DFT results

When the Cs2IrFCl5 (100) surface (space group No. 107) (slab thickness = 10.7 Å) is calculated with r2SCAN (remark: doubtful: the smearing may have much effect on the result), the calculated band gap is 0.16 eV.

When the Au6AgIn2 (100) surface (space group No. 136) (slab thickness = 17.8 Å) is calculated with vdW-DF-cx, the density of states within about 0.2 eV of the Fermi level is 0.322 states/eV per atom.

We ran r²SCAN+D4 on a sheet of SiTe (space group Cmc21) (3 layers) and found that its ionization potential is 4.65 eV.

When phosphorus incorporated on the selenium sublattice (next to 2 Sc and 4 Y) in YScSe2 (space group No. 123) (1 of 16 replaced) is calculated with r2SCAN, the substitution energy is -0.38 eV.

We ran HSE06 on Rh8Pt (space group No. 139) and found that its density of states within about 0.2 eV of the Fermi level is 0.941 states/eV per atom.

When a neutral As-on-Ga antisite (site 3 of 5) in Ga5Al3As8 (space group R3m) (48-atom cell) is calculated with r²SCAN-L, the calculated widest gap near the Fermi level is 0.367 eV and the calculated gap between filled and empty levels is 0.367 eV.

When the ordered NiGa0.8Al0.2 (110) surface (space group No. 123) (slab thickness = 8.2 Å) is calculated with vdW-DF2, the work function is 4.96 eV.

When the Ca3Pt2Au (100) surface (space group No. 65) (slab thickness = 9.8 Å) is calculated with optPBE-vdW, the work function is 3.02 eV.

We ran HISS on the Zr3RhNi2Ga3 (10-10) surface (space group No. 189) (slab thickness = 12.0 Å) (remark: doubtful: it includes the strain energy of another functional's geometry) and found that its surface energy is 2.41 J/m2.

In the lab, UO2 (Fm-3m) shows an ordered moment of 1.78 μB (fluorite, single crystal, for U, 5 K, neutron diffraction). When UO2 (space group No. 225) is calculated with r2SCAN, the largest spin moment on one atom is 2.025 μB.

When ruthenium incorporated on the gadolinium sublattice in hexagonal Gd2O3 (1 of 12 replaced) is calculated with PBEsol, the lattice constant a is 3.659 Å, the lattice constant c is 5.857 Å, the mean distance from the doped site to its 7 nearest neighbours is 2.306 Å and the change in volume per atom is -1.934 %.

When Y3Cu (space group No. 123) is calculated with PBEsol, the density of states within about 0.4 eV of the Fermi level is 1.297 states/eV per atom.

When FePt5 (space group No. 123) is calculated with PBEsol, the density of states within about 0.2 eV of the Fermi level is 1.343 states/eV per atom, the spin polarisation near the Fermi level is 6.33 % and the largest spin moment on one atom is 2.932 μB.

We ran HSE06 on the SrMg2Rh2 (100) surface (space group No. 127) (slab thickness = 3.9 Å) and found that its calculated band gap is 0.00 eV.

We ran r²SCAN+D3(BJ) on gallium incorporated on the indium sublattice in D019 Ti3In (space group No. 194) (1 of 6 replaced) and found that its density of states within about 0.4 eV of the Fermi level is 1.072 states/eV per atom.

We ran MACE-MPA-0 (machine-learned potential) on ordered Hf1.5Ti0.5Ru (space group No. 38) and found that its formation energy is -0.47 eV/atom.